formula, system, functional, remark, result
Si→W substitution at the coincident-site-lattice interface of C54 TiSi2(001) and Ru(0001), "1 solute atom per 0.79 nm², 1:3 surface cell match, 29.9° rotation, Ru strained by 2% and 1.4%, a < b < c setting", DFT (r2SCAN), "not checked against measurements; an idealized interface, with no sites tried inside the Ru", "segregation energy at the most stable site, relative to a substitutional site in bulk TiSi2 (negative = favorable segregation) -0.68 eV"
S substituting for Ti at the coincidence interface of C54 TiSi2(001) with N-terminated TiN(111), "one solute atom per 1.38 nm², matched at 7:19 surface cells, rotated by 4.2°, TiN strained by -3.1% and -3.6%, with a the shortest axis and c the longest", DFT (PBEsol), "not checked against measurements; an idealized interface, with no sites tried inside the TiN; may depend strongly on the coverage; the solute relaxes over 1 Å off that site", "segregation energy at the most stable site, relative to a substitutional site in bulk TiSi2 (negative = favorable segregation) -1.83 eV"
Ru in place of Ti at the coincidence-lattice heterointerface of C54 TiSi2(001) and Si-terminated 3C-SiC(111), "substituting on the most open Ti site, one solute atom per 0.59 nm², matched at 3:7 surface cells, rotated by 10.7°, SiC strained by 1.6% and 1%, with a the shortest axis and c the longest", DFT (r2SCAN), "not checked against measurements; an idealized interface, with no sites tried inside the SiC", "solute binding energy relative to a substitutional site in bulk TiSi2, negative if bound 0.75 eV"
substitutional P_Si at the coincidence-site interface of C54-structure TiSi2(001) with WC-structured TaN(0001) terminated by Ta, "substituting on the most open Si site, one solute atom per 1.38 nm², matched at 7:19 surface cells, rotated by 4.2°, TaN strained by -1.2% and -1.8%, with a the shortest axis and c the longest", DFT (r2SCAN), "not checked against measurements; an idealized interface, with no sites tried inside the TaN; the host has moments that may be an artifact", "solute binding energy relative to a substitutional site in bulk TiSi2, negative if bound 0.12 eV"
W in place of Si at the coincidence-lattice heterointerface of C54 TiSi2(001) and body-centred cubic Ta(110), "substituting on the most open Si site, one solute atom per 1.18 nm², matched at 6:15 surface cells, rotated by 10.7°, Ta strained by 1.6% and 0.2%, with a the shortest axis and c the longest", DFT (r2SCAN), "not checked against measurements; an idealized interface, with no sites tried inside the Ta", "solute binding energy relative to a substitutional site in bulk TiSi2, negative if bound -0.86 eV"